Calculated properties

Calculations on an O vacancy (charge 0; 4.2 Å into the amorphous HfO2 from the interface; nearest its centre are Hf at 1.9 Å, Hf at 1.9 Å and Hf at 2.0 Å) in a stack of amorphous HfO₂/monolayer WSe₂ stack with PBEsol on HSE06+D3(BJ) geometries (remark: atoms' shifts narrowly missed their lab check; one small model of the interface) yield an average initial-state Hf 4f BE shift due to the defect for 2 atoms 3.6 Å from its center of 0.01 eV and an initial-state contribution to the defect-induced Hf 4f binding-energy shift of an atom 3.7 Å from the defect's center of 0.07 eV.